First-principles data

Ag2AuTe5 (#12) | r2SCAN+rVV10 | elastic constant C46 0.2 GPa
Zr3Te2S4 (#156) | r2SCAN+rVV10 | elastic constant C11 107 GPa | elastic constant C12 23.0 GPa | elastic constant C13 9.8 GPa | elastic constant C33 36.5 GPa | elastic constant C44 9.9 GPa | elastic constant C14 -3.3 GPa
TaNiPtCu (#119) | r2SCAN | elastic constant C11 272 GPa | elastic constant C12 233 GPa | elastic constant C13 201 GPa | elastic constant C33 368 GPa | elastic constant C44 103 GPa | elastic constant C66 146 GPa
LaNiSb (#186) | r2SCAN | elastic constant C11 142 GPa | elastic constant C12 90.0 GPa | elastic constant C13 57.4 GPa | elastic constant C33 107 GPa | elastic constant C44 44.5 GPa
C14H26NiO6 (#2) | r2SCAN+rVV10 | elastic constant C44 6.4 GPa | elastic constant C55 10.1 GPa | elastic constant C66 11.5 GPa | elastic constant C14 3.2 GPa | elastic constant C15 0.1 GPa | elastic constant C16 2.7 GPa
TiTaPt2 (#65) | r2SCAN | elastic constant C44 134 GPa | elastic constant C55 51.2 GPa | elastic constant C66 139 GPa
ordered LaPd2As0.5P1.5 (#115) | r2SCAN | elastic constant C11 182 GPa | elastic constant C12 91.1 GPa | elastic constant C13 103 GPa | elastic constant C33 193 GPa | elastic constant C44 59.3 GPa | elastic constant C66 35.9 GPa
BaGeV2O8 (#12) | r2SCAN | elastic constant C46 -5.8 GPa
orthorhombic lithium gallium diselenide | r2SCAN | elastic constant C44 19.9 GPa | elastic constant C55 15.4 GPa | elastic constant C66 21.9 GPa
Zr3Pd (Cmcm) | r2SCAN | elastic constant C44 31.7 GPa | elastic constant C55 44.7 GPa | elastic constant C66 26.0 GPa
SrCaYRuO6 (Pc) | r2SCAN | elastic constant C44 71.5 GPa | elastic constant C55 59.3 GPa | elastic constant C66 92.3 GPa | elastic constant C15 -5.3 GPa | elastic constant C25 8.2 GPa | elastic constant C35 -6.6 GPa
perovskite iron titanium trioxide (#62) | r2SCAN+U | elastic constant C11 366 GPa | elastic constant C12 132 GPa | elastic constant C13 170 GPa | elastic constant C22 379 GPa | elastic constant C23 126 GPa | elastic constant C33 343 GPa
C10H16ClNO (#4) | r2SCAN+rVV10 | elastic constant C11 19.5 GPa | elastic constant C12 9.6 GPa | elastic constant C13 7.0 GPa | elastic constant C22 14.6 GPa | elastic constant C23 9.1 GPa | elastic constant C33 21.0 GPa
Hf3Al3C (#227) | r2SCAN | elastic constant C11 256 GPa | elastic constant C12 87.5 GPa | elastic constant C44 94.6 GPa
La2NiSi3 (P6/mmm) | r2SCAN | elastic constant C11 208 GPa | elastic constant C12 50.8 GPa | elastic constant C13 49.7 GPa | elastic constant C33 154 GPa | elastic constant C44 64.4 GPa
ordered Rb0.5K0.5Te (#189) | r2SCAN+rVV10 | elastic constant C11 24.0 GPa | elastic constant C12 13.5 GPa | elastic constant C13 8.9 GPa | elastic constant C33 23.5 GPa | elastic constant C44 8.5 GPa
La4Y5Sc2 (#12) | r2SCAN | elastic constant C11 64.8 GPa | elastic constant C12 14.4 GPa | elastic constant C13 18.2 GPa | elastic constant C22 59.6 GPa | elastic constant C23 29.7 GPa | elastic constant C33 54.7 GPa
Hf2Sb3Te (Cm) | r2SCAN+rVV10 | elastic constant C46 8.5 GPa
Ag2CdSiTe2Se2 (#42) | r2SCAN+rVV10 | elastic constant C11 70.3 GPa | elastic constant C12 34.5 GPa | elastic constant C13 44.2 GPa | elastic constant C22 80.9 GPa | elastic constant C23 46.0 GPa | elastic constant C33 62.7 GPa
SrCa3S4 (Cmmm) | r2SCAN | elastic constant C44 33.3 GPa | elastic constant C55 54.0 GPa | elastic constant C66 33.6 GPa
Li2CrCl4 (#15) | r2SCAN+U | elastic constant C44 14.7 GPa | elastic constant C55 14.5 GPa | elastic constant C66 21.1 GPa | elastic constant C15 0.3 GPa | elastic constant C25 1.3 GPa | elastic constant C35 0.2 GPa
LaPdGa6 (#123) | r2SCAN | elastic constant C11 126 GPa | elastic constant C12 58.5 GPa | elastic constant C13 68.1 GPa | elastic constant C33 147 GPa | elastic constant C44 31.3 GPa | elastic constant C66 20.8 GPa
YbRh2Ge2 (#139) | r2SCAN | elastic constant C11 209 GPa | elastic constant C12 99.2 GPa | elastic constant C13 81.3 GPa | elastic constant C33 201 GPa | elastic constant C44 61.2 GPa | elastic constant C66 94.8 GPa
SbO2F (#52) | r2SCAN | elastic constant C44 37.6 GPa | elastic constant C55 31.5 GPa | elastic constant C66 9.3 GPa